Relaxed structures from a DFT study of these cases:
- MoOCl4 adsorbed on TiN(111), with a full layer of F in the places of the next N
- the reaction MoOCl4 → MoCl4* + O* (in which further bonds part too) on TiN(111), with a full layer of F in the places of the next N
- the reaction F* + MoOCl4 → Cl* + MoOFCl3 on TiN(111), with a full layer of F in the places of the next N

They can include metastable forms and reference structures, such as a clean host or a free molecule. Learned potentials proposed many of the starting structures, and made any amorphous part.

A slab (Cl4F12MoN36O13Ti48), relaxed in r2SCAN+rVV10 with the first 48 atoms held:
114
Lattice="10.3475 0 0 -5.1737 8.9612 0 0 0 27.5" pbc="T T F"
O 1.725 0 6
O 6.898 0 6
O -0.862 1.494 6
O 4.312 1.494 6
O 1.725 2.987 6
O 6.898 2.987 6
O -0.862 4.481 6
O 4.312 4.481 6
O -3.449 5.974 6
O 1.725 5.974 6
O -0.862 7.468 6
O 4.312 7.468 6
Ti 3.449 0 6.95
Ti 8.623 0 6.95
Ti 0.862 1.494 6.95
Ti 6.036 1.494 6.95
Ti -1.725 2.987 6.95
Ti 3.449 2.987 6.95
Ti 0.862 4.481 6.95
Ti 6.036 4.481 6.95
Ti -1.725 5.974 6.95
Ti 3.449 5.974 6.95
Ti -4.312 7.468 6.95
Ti 0.862 7.468 6.95
N 0 0 8.17
N 5.174 0 8.17
N 2.587 1.494 8.17
N 7.761 1.494 8.17
N 0 2.987 8.17
N 5.174 2.987 8.17
N -2.587 4.481 8.17
N 2.587 4.481 8.17
N 0 5.974 8.17
N 5.174 5.974 8.17
N -2.587 7.468 8.17
N 2.587 7.468 8.17
Ti 1.725 0 9.389
Ti 6.898 0 9.389
Ti -0.862 1.494 9.389
Ti 4.312 1.494 9.389
Ti 1.725 2.987 9.389
Ti 6.898 2.987 9.389
Ti -0.862 4.481 9.389
Ti 4.312 4.481 9.389
Ti -3.449 5.974 9.389
Ti 1.725 5.974 9.389
Ti -0.862 7.468 9.389
Ti 4.312 7.468 9.389
N 3.458 0.009 10.614
N 8.618 0.009 10.619
N 0.871 1.502 10.613
N 6.024 1.497 10.635
N 3.461 2.987 10.616
N 8.59 2.988 10.607
N 0.869 4.469 10.612
N 6.025 4.476 10.637
N -1.733 5.964 10.621
N 3.459 5.965 10.615
N 0.872 7.447 10.599
N -4.302 7.487 10.602
Ti -0.054 2.986 11.803
Ti 5.206 6.022 11.824
Ti -2.57 7.485 11.84
Ti 2.603 7.456 11.839
Ti 0.028 8.909 11.83
Ti -0.001 0.028 11.86
Ti 2.621 1.517 11.899
Ti 7.741 1.5 11.877
Ti 5.141 2.987 11.946
Ti 2.62 4.454 11.896
Ti 7.738 4.475 11.889
Ti -0.001 5.948 11.851
N 1.75 0.033 13.043
N 1.707 2.984 13.031
N 1.745 5.934 13.034
N -0.861 7.463 13.045
N 4.317 7.475 13.043
N 6.873 0.008 13.104
N -0.86 1.503 13.064
N 4.326 1.466 13.086
N -0.867 4.462 13.064
N 4.332 4.513 13.09
N 6.877 5.964 13.117
N 6.856 2.99 13.162
Ti 3.464 0.006 14.143
Ti 0.893 1.538 14.126
Ti 0.876 4.431 14.116
Ti 3.463 5.976 14.126
Ti 0.871 7.378 14.118
Ti -4.3 7.545 14.126
Ti 3.451 8.956 14.15
Ti 5.959 1.47 14.225
Ti -1.716 2.971 14.168
Ti -1.708 5.983 14.151
Ti 5.945 4.496 14.28
F 0.003 0.062 15.366
F 2.512 1.45 15.434
F 7.79 1.471 15.392
F 0.034 2.986 15.394
F -2.497 4.484 15.352
F 2.55 4.488 15.407
F 0.022 5.905 15.371
F 5.078 6.333 15.352
F -2.594 7.491 15.358
F 2.567 7.458 15.36
F -0.05 8.589 15.363
F 5.053 1.757 15.991
O 5.212 4.114 16.058
Ti 3.69 3.048 16.293
Cl 6.769 5.779 17.895
Mo 4.883 4.423 17.957
Cl 2.756 2.981 18.34
Cl 3.477 6.135 18.418
Cl 5.807 2.927 19.369

A slab (Cl4F12MoN36O13Ti48), relaxed in r2SCAN+rVV10 with the first 48 atoms held:
114
Lattice="10.3475 0 0 -5.1737 8.9612 0 0 0 27.5" pbc="T T F"
O 1.725 0 6
O 6.898 0 6
O -0.862 1.494 6
O 4.312 1.494 6
O 1.725 2.987 6
O 6.898 2.987 6
O -0.862 4.481 6
O 4.312 4.481 6
O -3.449 5.974 6
O 1.725 5.974 6
O -0.862 7.468 6
O 4.312 7.468 6
Ti 3.449 0 6.95
Ti 8.623 0 6.95
Ti 0.862 1.494 6.95
Ti 6.036 1.494 6.95
Ti -1.725 2.987 6.95
Ti 3.449 2.987 6.95
Ti 0.862 4.481 6.95
Ti 6.036 4.481 6.95
Ti -1.725 5.974 6.95
Ti 3.449 5.974 6.95
Ti -4.312 7.468 6.95
Ti 0.862 7.468 6.95
N 0 0 8.17
N 5.174 0 8.17
N 2.587 1.494 8.17
N 7.761 1.494 8.17
N 0 2.987 8.17
N 5.174 2.987 8.17
N -2.587 4.481 8.17
N 2.587 4.481 8.17
N 0 5.974 8.17
N 5.174 5.974 8.17
N -2.587 7.468 8.17
N 2.587 7.468 8.17
Ti 1.725 0 9.389
Ti 6.898 0 9.389
Ti -0.862 1.494 9.389
Ti 4.312 1.494 9.389
Ti 1.725 2.987 9.389
Ti 6.898 2.987 9.389
Ti -0.862 4.481 9.389
Ti 4.312 4.481 9.389
Ti -3.449 5.974 9.389
Ti 1.725 5.974 9.389
Ti -0.862 7.468 9.389
Ti 4.312 7.468 9.389
N 3.449 -0.001 10.619
N 8.622 0 10.619
N 0.862 1.494 10.619
N 6.035 1.491 10.62
N -1.724 2.987 10.618
N 3.45 2.986 10.62
N 0.862 4.48 10.62
N 6.036 4.48 10.619
N -1.725 5.973 10.62
N 3.449 5.974 10.618
N -4.311 7.467 10.619
N 0.861 7.468 10.62
Ti 0.001 0.001 11.868
Ti 5.172 0.001 11.869
Ti 2.588 1.494 11.868
Ti 7.761 1.497 11.869
Ti 0 2.986 11.867
Ti 5.176 2.987 11.869
Ti -2.587 4.478 11.869
Ti 2.588 4.484 11.869
Ti 0.001 5.976 11.869
Ti 5.173 5.976 11.866
Ti -2.586 7.469 11.869
Ti 2.587 7.466 11.869
N 1.722 -0.001 13.075
N -0.861 1.496 13.076
N 4.309 1.491 13.08
N 1.723 2.987 13.08
N 6.9 2.983 13.076
N -0.863 4.478 13.081
N 4.313 4.48 13.08
N 1.726 5.976 13.076
N 6.896 5.971 13.08
N -0.864 7.468 13.08
N 4.312 7.462 13.077
N 1.722 8.96 13.087
Ti 0.861 1.487 14.169
Ti 6.029 1.498 14.174
Ti 3.448 2.985 14.168
Ti 8.619 2.982 14.172
Ti 0.863 4.485 14.166
Ti 6.038 4.469 14.168
Ti -1.726 5.972 14.168
Ti 3.446 5.969 14.171
Ti 0.854 7.457 14.174
Ti 6.035 7.468 14.169
Ti -1.734 8.958 14.169
Ti 3.459 8.958 14.16
F 0.009 0 15.392
F 5.161 0 15.382
F 2.586 1.497 15.401
F 7.762 1.477 15.38
F 0.01 2.997 15.388
F 5.162 3 15.399
F -2.586 4.482 15.402
F 2.585 4.479 15.402
F -0.012 5.962 15.398
F 5.184 5.964 15.388
F -2.587 7.465 15.402
F 2.589 7.481 15.377
Cl 6.152 1.583 18.136
Cl 0.979 7.378 18.132
Cl 9.324 1.585 18.155
Cl 4.151 7.377 18.154
Mo 7.736 0 18.745
O 2.551 8.96 20.392

A slab (Cl4F12MoN36O13Ti48), relaxed in r2SCAN+rVV10 with the first 48 atoms held:
114
Lattice="10.3475 0 0 -5.1737 8.9612 0 0 0 27.5" pbc="T T F"
O 1.725 0 6
O 6.898 0 6
O -0.862 1.494 6
O 4.312 1.494 6
O 1.725 2.987 6
O 6.898 2.987 6
O -0.862 4.481 6
O 4.312 4.481 6
O -3.449 5.974 6
O 1.725 5.974 6
O -0.862 7.468 6
O 4.312 7.468 6
Ti 3.449 0 6.95
Ti 8.623 0 6.95
Ti 0.862 1.494 6.95
Ti 6.036 1.494 6.95
Ti -1.725 2.987 6.95
Ti 3.449 2.987 6.95
Ti 0.862 4.481 6.95
Ti 6.036 4.481 6.95
Ti -1.725 5.974 6.95
Ti 3.449 5.974 6.95
Ti -4.312 7.468 6.95
Ti 0.862 7.468 6.95
N 0 0 8.17
N 5.174 0 8.17
N 2.587 1.494 8.17
N 7.761 1.494 8.17
N 0 2.987 8.17
N 5.174 2.987 8.17
N -2.587 4.481 8.17
N 2.587 4.481 8.17
N 0 5.974 8.17
N 5.174 5.974 8.17
N -2.587 7.468 8.17
N 2.587 7.468 8.17
Ti 1.725 0 9.389
Ti 6.898 0 9.389
Ti -0.862 1.494 9.389
Ti 4.312 1.494 9.389
Ti 1.725 2.987 9.389
Ti 6.898 2.987 9.389
Ti -0.862 4.481 9.389
Ti 4.312 4.481 9.389
Ti -3.449 5.974 9.389
Ti 1.725 5.974 9.389
Ti -0.862 7.468 9.389
Ti 4.312 7.468 9.389
N 8.633 -0.001 10.619
N 0.879 1.466 10.607
N 6.049 1.512 10.603
N -1.721 2.999 10.613
N 3.445 2.975 10.621
N 0.85 4.48 10.613
N 6.04 4.492 10.613
N -1.731 5.984 10.616
N 3.427 5.973 10.598
N -4.302 7.46 10.636
N 0.85 7.472 10.615
N -1.723 8.95 10.636
Ti 5.199 0.051 11.824
Ti 0.026 2.939 11.806
Ti 5.18 3.011 11.843
Ti 5.115 5.971 11.827
Ti 2.567 7.476 11.842
Ti 2.592 1.47 11.886
Ti 7.787 1.507 11.858
Ti -2.582 4.522 11.899
Ti 2.566 4.467 11.851
Ti -0.04 5.99 11.895
Ti -2.57 7.439 11.948
Ti -5.159 8.949 11.878
N 6.902 0.007 13.042
N 6.914 3.026 13.044
N -0.856 4.464 13.031
N 4.307 4.479 13.045
N 1.68 5.973 13.036
N -0.855 1.5 13.066
N 4.314 1.47 13.117
N 1.711 2.973 13.063
N 6.868 5.973 13.084
N 4.331 7.45 13.104
N -0.845 7.501 13.09
N -3.426 8.926 13.163
Ti 8.616 0.002 14.15
Ti 6.101 1.539 14.125
Ti -1.703 3.035 14.127
Ti 0.813 4.468 14.116
Ti 6.033 4.501 14.144
Ti 3.37 5.934 14.118
Ti 0.855 7.481 14.126
Ti 0.846 1.493 14.168
Ti 3.445 3.005 14.151
Ti 6.052 7.388 14.224
Ti -1.665 8.892 14.28
F 10.313 0.014 15.39
F 5.534 0.096 15.354
F 7.813 1.527 15.37
F 2.545 1.573 15.353
F -0.017 3.015 15.393
F 5.197 2.991 15.354
F 7.758 4.394 15.432
F 2.516 4.465 15.372
F 4.875 5.744 15.368
F 0.027 5.946 15.407
F 2.589 7.445 15.357
F -3.592 6.749 15.989
O -1.629 8.063 16.057
Ti -1.792 6.212 16.288
Cl 4.197 1.28 17.9
Mo -1.205 7.93 17.957
Cl -1.393 5.365 18.336
Cl 0.98 7.565 18.418
Cl -2.965 7.983 19.366

A slab (Cl4F12MoN36O13Ti48), relaxed in r2SCAN+rVV10 with the first 48 atoms held:
114
Lattice="10.3475 0 0 -5.1737 8.9612 0 0 0 27.5" pbc="T T F"
O 1.725 0 6
O 6.898 0 6
O -0.862 1.494 6
O 4.312 1.494 6
O 1.725 2.987 6
O 6.898 2.987 6
O -0.862 4.481 6
O 4.312 4.481 6
O -3.449 5.974 6
O 1.725 5.974 6
O -0.862 7.468 6
O 4.312 7.468 6
Ti 3.449 0 6.95
Ti 8.623 0 6.95
Ti 0.862 1.494 6.95
Ti 6.036 1.494 6.95
Ti -1.725 2.987 6.95
Ti 3.449 2.987 6.95
Ti 0.862 4.481 6.95
Ti 6.036 4.481 6.95
Ti -1.725 5.974 6.95
Ti 3.449 5.974 6.95
Ti -4.312 7.468 6.95
Ti 0.862 7.468 6.95
N 0 0 8.17
N 5.174 0 8.17
N 2.587 1.494 8.17
N 7.761 1.494 8.17
N 0 2.987 8.17
N 5.174 2.987 8.17
N -2.587 4.481 8.17
N 2.587 4.481 8.17
N 0 5.974 8.17
N 5.174 5.974 8.17
N -2.587 7.468 8.17
N 2.587 7.468 8.17
Ti 1.725 0 9.389
Ti 6.898 0 9.389
Ti -0.862 1.494 9.389
Ti 4.312 1.494 9.389
Ti 1.725 2.987 9.389
Ti 6.898 2.987 9.389
Ti -0.862 4.481 9.389
Ti 4.312 4.481 9.389
Ti -3.449 5.974 9.389
Ti 1.725 5.974 9.389
Ti -0.862 7.468 9.389
Ti 4.312 7.468 9.389
N 8.624 0 10.618
N 0.862 1.492 10.618
N 6.035 1.494 10.618
N -1.725 2.988 10.62
N 3.45 2.987 10.619
N 0.862 4.481 10.618
N 6.036 4.48 10.62
N -1.725 5.974 10.62
N 3.45 5.974 10.62
N -4.312 7.467 10.62
N 0.862 7.467 10.618
N -1.725 8.96 10.62
Ti 0.001 0 11.869
Ti 5.176 0 11.867
Ti 2.586 1.495 11.867
Ti 7.759 1.494 11.867
Ti 0.003 2.988 11.866
Ti 5.175 2.988 11.868
Ti -2.588 4.484 11.872
Ti 2.587 4.48 11.867
Ti 0 5.975 11.868
Ti 5.178 5.975 11.871
Ti -2.588 7.466 11.871
Ti 2.587 7.47 11.867
N 4.313 1.495 13.079
N 9.486 1.49 13.078
N 1.724 2.986 13.07
N 6.897 2.986 13.081
N -0.863 4.481 13.082
N 4.312 4.479 13.082
N 1.72 5.973 13.077
N 6.897 5.973 13.084
N -0.862 7.465 13.082
N 4.312 7.467 13.082
N -3.451 8.959 13.081
N 1.723 8.96 13.07
Ti 3.448 0 14.166
Ti 0.865 1.497 14.165
Ti 6.04 1.484 14.166
Ti 3.438 2.984 14.166
Ti 8.622 2.98 14.167
Ti 0.866 4.47 14.166
Ti 6.036 4.478 14.177
Ti -1.73 5.971 14.177
Ti 3.442 5.97 14.166
Ti 0.866 7.47 14.166
Ti 6.036 7.462 14.177
Ti 3.438 8.959 14.165
F -0.013 0.02 15.381
F 5.174 0 15.403
F 2.587 1.493 15.405
F 7.761 1.493 15.406
F 0 2.987 15.403
F 5.162 2.967 15.383
F -2.577 4.466 15.384
F 2.587 4.48 15.405
F 0.022 5.973 15.383
F 5.155 5.972 15.386
F -2.577 7.483 15.389
F 2.588 7.467 15.406
O 6.003 7.482 17.63
Cl 6.033 4.347 18.092
Cl -1.6 5.944 18.091
Mo -3.747 6.489 18.817
Cl 4.892 6.27 20.323
Cl -2.724 7.907 20.296

A slab (Cl4F12MoN36O13Ti48), relaxed in r2SCAN+rVV10 with the first 48 atoms held:
114
Lattice="10.3475 0 0 -5.1737 8.9612 0 0 0 27.5" pbc="T T F"
O 1.725 0 6
O 6.898 0 6
O -0.862 1.494 6
O 4.312 1.494 6
O 1.725 2.987 6
O 6.898 2.987 6
O -0.862 4.481 6
O 4.312 4.481 6
O -3.449 5.974 6
O 1.725 5.974 6
O -0.862 7.468 6
O 4.312 7.468 6
Ti 3.449 0 6.95
Ti 8.623 0 6.95
Ti 0.862 1.494 6.95
Ti 6.036 1.494 6.95
Ti -1.725 2.987 6.95
Ti 3.449 2.987 6.95
Ti 0.862 4.481 6.95
Ti 6.036 4.481 6.95
Ti -1.725 5.974 6.95
Ti 3.449 5.974 6.95
Ti -4.312 7.468 6.95
Ti 0.862 7.468 6.95
N 0 0 8.17
N 5.174 0 8.17
N 2.587 1.494 8.17
N 7.761 1.494 8.17
N 0 2.987 8.17
N 5.174 2.987 8.17
N -2.587 4.481 8.17
N 2.587 4.481 8.17
N 0 5.974 8.17
N 5.174 5.974 8.17
N -2.587 7.468 8.17
N 2.587 7.468 8.17
Ti 1.725 0 9.389
Ti 6.898 0 9.389
Ti -0.862 1.494 9.389
Ti 4.312 1.494 9.389
Ti 1.725 2.987 9.389
Ti 6.898 2.987 9.389
Ti -0.862 4.481 9.389
Ti 4.312 4.481 9.389
Ti -3.449 5.974 9.389
Ti 1.725 5.974 9.389
Ti -0.862 7.468 9.389
Ti 4.312 7.468 9.389
N 3.449 -0.001 10.619
N 8.623 0 10.617
N 0.863 1.493 10.62
N 6.036 1.492 10.62
N -1.725 2.987 10.619
N 3.449 2.986 10.618
N 0.862 4.48 10.62
N 6.037 4.48 10.62
N -1.726 5.974 10.618
N 3.449 5.974 10.618
N -4.312 7.467 10.62
N 0.862 7.467 10.62
Ti -0.001 0.002 11.87
Ti 5.17 0.001 11.871
Ti 2.59 1.493 11.868
Ti 7.764 1.495 11.866
Ti -0.002 2.988 11.868
Ti 5.173 2.987 11.867
Ti -2.585 4.482 11.871
Ti 2.589 4.483 11.869
Ti -0.002 5.976 11.867
Ti 5.172 5.974 11.867
Ti -2.584 7.469 11.867
Ti 2.59 7.467 11.867
N 6.9 0.001 13.081
N 4.311 1.489 13.078
N 9.483 1.493 13.073
N 1.726 2.985 13.084
N 6.9 2.987 13.079
N -0.863 4.481 13.079
N 4.309 4.479 13.074
N 1.727 5.97 13.076
N 6.897 5.973 13.083
N -0.866 7.467 13.08
N 4.307 7.466 13.077
N -3.45 8.96 13.079
Ti 0.853 1.49 14.168
Ti 6.032 1.496 14.171
Ti -1.72 2.982 14.167
Ti 3.458 2.981 14.167
Ti 0.857 4.479 14.171
Ti 6.025 4.474 14.168
Ti -1.724 5.972 14.174
Ti 3.451 5.97 14.17
Ti 0.863 7.461 14.16
Ti 6.027 7.466 14.168
Ti -1.729 8.958 14.174
Ti 3.453 8.96 14.17
F 0 0.001 15.407
F 2.576 1.506 15.389
F 7.768 1.502 15.391
F 0.001 2.987 15.404
F 5.175 2.987 15.409
F 2.594 4.469 15.387
F 7.749 4.469 15.386
F 0.004 5.987 15.386
F 5.175 5.974 15.404
F -2.602 7.466 15.385
F 2.594 7.468 15.382
F 0.005 8.949 15.379
Cl 3.56 0.077 18.127
Cl -1.604 5.87 18.135
Cl 6.733 0.089 18.158
Cl 1.568 5.88 18.161
Mo -0.027 7.461 18.745
O -0.042 7.464 20.391

A slab (Cl4F12MoN36O13Ti48), relaxed in r2SCAN+rVV10 with the first 48 atoms held:
114
Lattice="10.3475 0 0 -5.1737 8.9612 0 0 0 27.5" pbc="T T F"
O 1.725 0 6
O 6.898 0 6
O -0.862 1.494 6
O 4.312 1.494 6
O 1.725 2.987 6
O 6.898 2.987 6
O -0.862 4.481 6
O 4.312 4.481 6
O -3.449 5.974 6
O 1.725 5.974 6
O -0.862 7.468 6
O 4.312 7.468 6
Ti 3.449 0 6.95
Ti 8.623 0 6.95
Ti 0.862 1.494 6.95
Ti 6.036 1.494 6.95
Ti -1.725 2.987 6.95
Ti 3.449 2.987 6.95
Ti 0.862 4.481 6.95
Ti 6.036 4.481 6.95
Ti -1.725 5.974 6.95
Ti 3.449 5.974 6.95
Ti -4.312 7.468 6.95
Ti 0.862 7.468 6.95
N 0 0 8.17
N 5.174 0 8.17
N 2.587 1.494 8.17
N 7.761 1.494 8.17
N 0 2.987 8.17
N 5.174 2.987 8.17
N -2.587 4.481 8.17
N 2.587 4.481 8.17
N 0 5.974 8.17
N 5.174 5.974 8.17
N -2.587 7.468 8.17
N 2.587 7.468 8.17
Ti 1.725 0 9.389
Ti 6.898 0 9.389
Ti -0.862 1.494 9.389
Ti 4.312 1.494 9.389
Ti 1.725 2.987 9.389
Ti 6.898 2.987 9.389
Ti -0.862 4.481 9.389
Ti 4.312 4.481 9.389
Ti -3.449 5.974 9.389
Ti 1.725 5.974 9.389
Ti -0.862 7.468 9.389
Ti 4.312 7.468 9.389
N 0.858 1.476 10.607
N 6.035 1.493 10.621
N -1.725 2.99 10.623
N 3.463 2.975 10.613
N 0.868 4.47 10.61
N 6.05 4.489 10.626
N -1.716 5.986 10.624
N 3.453 5.967 10.612
N -4.31 7.466 10.628
N 0.852 7.466 10.623
N -1.72 8.958 10.621
N 3.429 8.959 10.615
Ti 2.559 1.493 11.818
Ti 0.01 2.964 11.839
Ti 5.201 3.008 11.843
Ti -2.555 4.5 11.849
Ti 2.604 4.467 11.828
Ti 0.027 5.934 11.844
Ti 2.578 7.448 11.836
Ti 5.127 8.956 11.833
Ti 7.747 1.504 11.866
Ti 5.168 5.977 11.868
Ti -2.593 7.459 11.86
Ti 0.035 8.95 11.861
N 4.328 1.489 12.995
N 1.736 2.95 13.041
N -3.45 8.944 13.039
N 6.844 0.026 13.145
N -0.821 1.463 13.075
N 6.902 2.962 13.124
N 4.335 4.44 13.062
N -0.878 4.563 13.091
N -3.443 5.964 13.131
N 1.672 6.031 13.101
N -0.865 7.494 13.068
N 4.351 7.45 13.098
Ti 3.444 2.949 14.134
Ti -1.64 2.998 14.099
Ti 0.875 4.433 14.111
Ti 3.423 5.918 14.088
Ti 3.411 8.929 14.112
Ti 3.453 0.116 14.248
Ti 0.921 1.428 14.218
Ti 6.041 4.449 14.217
Ti -4.226 7.495 14.29
Ti 5.909 1.517 14.437
Ti -1.77 6.173 14.353
Ti 0.711 7.6 14.382
F 7.91 1.594 15.291
F -2.372 4.433 15.317
F 2.579 4.443 15.328
F 2.652 7.328 15.3
F 0.056 2.949 15.381
F 0.144 5.766 15.402
F 4.975 5.901 15.355
F 4.908 8.899 15.402
O 4.133 1.626 15.482
F -1.078 7.719 15.542
F 1.976 0.343 15.569
F -3.171 6.672 15.714
F 5.877 3.257 15.809
Cl 1.02 8.944 16.542
Mo 4.779 1.919 17.327
Cl 3.55 3.719 17.952
Cl 3.557 0.471 18.513
Cl 6.597 2.41 18.565

A slab (Cl4F12MoN36O13Ti48, net moment 0.7 μB), relaxed in r2SCAN+rVV10 with the first 48 atoms held:
114
Lattice="10.3475 0 0 -5.1737 8.9612 0 0 0 27.5" pbc="T T F"
O 1.725 0 6
O 6.898 0 6
O -0.862 1.494 6
O 4.312 1.494 6
O 1.725 2.987 6
O 6.898 2.987 6
O -0.862 4.481 6
O 4.312 4.481 6
O -3.449 5.974 6
O 1.725 5.974 6
O -0.862 7.468 6
O 4.312 7.468 6
Ti 3.449 0 6.95
Ti 8.623 0 6.95
Ti 0.862 1.494 6.95
Ti 6.036 1.494 6.95
Ti -1.725 2.987 6.95
Ti 3.449 2.987 6.95
Ti 0.862 4.481 6.95
Ti 6.036 4.481 6.95
Ti -1.725 5.974 6.95
Ti 3.449 5.974 6.95
Ti -4.312 7.468 6.95
Ti 0.862 7.468 6.95
N 0 0 8.17
N 5.174 0 8.17
N 2.587 1.494 8.17
N 7.761 1.494 8.17
N 0 2.987 8.17
N 5.174 2.987 8.17
N -2.587 4.481 8.17
N 2.587 4.481 8.17
N 0 5.974 8.17
N 5.174 5.974 8.17
N -2.587 7.468 8.17
N 2.587 7.468 8.17
Ti 1.725 0 9.389
Ti 6.898 0 9.389
Ti -0.862 1.494 9.389
Ti 4.312 1.494 9.389
Ti 1.725 2.987 9.389
Ti 6.898 2.987 9.389
Ti -0.862 4.481 9.389
Ti 4.312 4.481 9.389
Ti -3.449 5.974 9.389
Ti 1.725 5.974 9.389
Ti -0.862 7.468 9.389
Ti 4.312 7.468 9.389
N 8.633 0 10.62
N 0.88 1.466 10.608
N 6.048 1.511 10.602
N -1.722 2.998 10.613
N 3.445 2.975 10.622
N 0.849 4.481 10.612
N 6.039 4.493 10.614
N -1.73 5.983 10.617
N 3.427 5.972 10.599
N -4.302 7.459 10.635
N 0.849 7.472 10.615
N -1.723 8.95 10.637
Ti 5.197 0.051 11.827
Ti 0.026 2.941 11.802
Ti 5.182 3.01 11.84
Ti 5.115 5.974 11.831
Ti 2.567 7.476 11.837
Ti 2.594 1.472 11.891
Ti 7.786 1.507 11.861
Ti -2.584 4.523 11.9
Ti 2.565 4.467 11.851
Ti -0.04 5.992 11.898
Ti -2.57 7.439 11.941
Ti -5.158 8.948 11.878
N 6.902 0.01 13.043
N 6.916 3.025 13.044
N -0.855 4.463 13.032
N 4.305 4.481 13.044
N 1.679 5.972 13.035
N -0.855 1.499 13.064
N 4.312 1.47 13.116
N 1.712 2.972 13.063
N 6.869 5.973 13.088
N -0.847 7.499 13.094
N 4.333 7.451 13.103
N -3.427 8.929 13.155
Ti 6.096 1.543 14.125
Ti -1.699 3.033 14.125
Ti 0.815 4.462 14.114
Ti 6.03 4.497 14.14
Ti 3.367 5.94 14.117
Ti 0.86 7.487 14.123
Ti 0.844 1.494 14.167
Ti 3.449 3.005 14.152
Ti 6.06 7.391 14.226
Ti 3.443 8.958 14.15
Ti -1.671 8.892 14.275
F 10.317 0.011 15.393
F 5.52 0.097 15.353
F 7.811 1.527 15.369
F 2.545 1.568 15.356
F -0.017 3.016 15.398
F 5.199 2.994 15.362
F 7.768 4.407 15.437
F 2.517 4.468 15.374
F 4.883 5.759 15.36
F 0.011 5.944 15.417
F 2.585 7.446 15.365
F -3.587 6.744 16.016
O -1.624 8.068 16.093
Ti -1.796 6.218 16.255
Cl 4.22 1.319 17.919
Mo -1.21 7.973 17.987
Cl -1.448 5.42 18.334
Cl 0.972 7.606 18.45
Cl -2.946 8.075 19.421

A slab (Cl4F12MoN36O13Ti48, net moment 0.6 μB), relaxed in r2SCAN+rVV10 with the first 48 atoms held:
114
Lattice="10.3475 0 0 -5.1737 8.9612 0 0 0 27.5" pbc="T T F"
O 1.725 0 6
O 6.898 0 6
O -0.862 1.494 6
O 4.312 1.494 6
O 1.725 2.987 6
O 6.898 2.987 6
O -0.862 4.481 6
O 4.312 4.481 6
O -3.449 5.974 6
O 1.725 5.974 6
O -0.862 7.468 6
O 4.312 7.468 6
Ti 3.449 0 6.95
Ti 8.623 0 6.95
Ti 0.862 1.494 6.95
Ti 6.036 1.494 6.95
Ti -1.725 2.987 6.95
Ti 3.449 2.987 6.95
Ti 0.862 4.481 6.95
Ti 6.036 4.481 6.95
Ti -1.725 5.974 6.95
Ti 3.449 5.974 6.95
Ti -4.312 7.468 6.95
Ti 0.862 7.468 6.95
N 0 0 8.17
N 5.174 0 8.17
N 2.587 1.494 8.17
N 7.761 1.494 8.17
N 0 2.987 8.17
N 5.174 2.987 8.17
N -2.587 4.481 8.17
N 2.587 4.481 8.17
N 0 5.974 8.17
N 5.174 5.974 8.17
N -2.587 7.468 8.17
N 2.587 7.468 8.17
Ti 1.725 0 9.389
Ti 6.898 0 9.389
Ti -0.862 1.494 9.389
Ti 4.312 1.494 9.389
Ti 1.725 2.987 9.389
Ti 6.898 2.987 9.389
Ti -0.862 4.481 9.389
Ti 4.312 4.481 9.389
Ti -3.449 5.974 9.389
Ti 1.725 5.974 9.389
Ti -0.862 7.468 9.389
Ti 4.312 7.468 9.389
N 8.626 0.002 10.618
N 0.877 1.469 10.603
N 6.048 1.511 10.611
N -1.724 2.996 10.617
N 3.451 2.976 10.615
N 0.854 4.485 10.617
N 6.04 4.48 10.62
N -1.725 5.985 10.615
N 3.424 5.975 10.6
N -4.305 7.461 10.629
N 0.855 7.47 10.622
N -1.726 8.951 10.634
Ti 5.199 0.04 11.814
Ti 0.026 2.942 11.807
Ti 2.582 4.465 11.841
Ti 5.116 5.967 11.822
Ti 2.592 1.489 11.875
Ti 7.779 1.501 11.871
Ti 5.174 2.995 11.866
Ti -2.57 4.53 11.883
Ti -0.04 5.977 11.904
Ti -2.573 7.424 11.932
Ti 2.576 7.484 11.856
Ti -5.165 8.951 11.864
N -0.853 4.482 13.026
N 4.322 4.465 13.037
N 6.905 0.008 13.058
N -0.863 1.503 13.053
N 4.318 1.487 13.103
N 1.723 2.975 13.052
N 6.907 2.98 13.102
N 1.677 6.015 13.093
N 6.875 5.97 13.067
N -0.847 7.49 13.087
N 4.304 7.453 13.072
N -3.428 8.929 13.149
Ti -1.659 3.06 14.123
Ti 0.826 4.445 14.114
Ti 6.046 4.515 14.134
Ti 3.42 5.911 14.115
Ti 8.635 0.01 14.163
Ti 6.043 1.428 14.231
Ti 0.831 1.511 14.16
Ti 3.446 3.01 14.16
Ti 6.002 7.375 14.181
Ti 0.809 7.584 14.211
Ti -1.664 8.941 14.196
F 2.532 1.542 15.345
F 7.905 1.621 15.348
F 5.207 3.013 15.349
F 2.679 7.375 15.333
F 10.333 0.015 15.38
F 0.004 3.019 15.419
F -2.562 4.475 15.411
F 2.539 4.473 15.376
F 4.97 5.807 15.38
F 0.1 5.911 15.438
F 6.101 0.061 15.642
F -3.451 6.951 15.917
O -1.303 8.106 15.954
Ti -1.705 6.278 16.225
Cl 4.386 1.386 17.8
Mo -1.102 8.05 17.905
Cl -1.489 5.519 18.328
Cl 0.981 7.605 18.647
Cl -2.967 8.265 19.154
